1. Ni₂Ir₄Ge₃ (Amm2): PBEsol density of states within about 0.2 eV of the Fermi level 0.752 states/eV per atom
2. TaHfCN (P3m1), constrained to the HfWCN lattice: LDA density of states within about 0.2 eV of the Fermi level 0.640 states/eV per atom, mean Fermi velocity 3.337 10⁵ m/s
3. L12 MnNi3 (Pm-3m), -2.25% biaxial strain in the (001) plane, other dimensions held: PBE density of states within about 0.2 eV of the Fermi level 1.018 states/eV per atom, mean Fermi velocity 2.607 10⁵ m/s, spin polarisation near the Fermi level 7.13 %, largest spin moment on one atom 3.058 μB, energy relative to the unstrained cell 15.91 meV/atom, mean in-plane stress, positive in tension -9.933 GPa; vs experiment: unstrained MnNi3 (Cu3Au type, ordered, Pm-3m): ordered moment = 3.18 μB (for Mn, 298 K, neutron diffraction)
4. D022 vanadium trialuminide, ε_biax = +1.2% in the (001) plane: WC density of states within about 0.2 eV of the Fermi level 0.256 states/eV per atom, mean Fermi velocity 1.947 10⁵ m/s
5. RuSc (Pm3̄m), constrained to the TiRu lattice: PBEsol density of states within about 0.2 eV of the Fermi level 0.715 states/eV per atom, mean Fermi velocity 6.203 10⁵ m/s
6. Ga₃InN₃As (Cm): LDA density of states within about 0.2 eV of the Fermi level 0.075 states/eV per atom, shear modulus (Hill average) 59.12 GPa, Young's modulus (Hill average) 154.1 GPa, Poisson's ratio (Hill average) 0.303, Vickers hardness (empirical estimate) 8.927 GPa, longitudinal speed of sound in a polycrystal 5.784 km/s
7. ordered Zr₀.₂₅Hf₀.₇₅Si (Pmm2), constrained to the ZrTi₃Si₄ lattice: PBEsol density of states within about 0.2 eV of the Fermi level 0.371 states/eV per atom
8. NiPt₂Fe (P4/mmm), at 4.5 GPa: r2SCAN density of states within about 0.2 eV of the Fermi level 0.571 states/eV per atom, mean Fermi velocity 4.376 10⁵ m/s, spin polarisation near the Fermi level -53.57 %, largest spin moment on one atom 3.441 μB